[PBEsol] body-centered cubic Ti: density of states N(E) averaged over approximately EF ± 0.2 eV = 2.163 states/eV per atom, average Fermi velocity = 3.080 10⁵ m/s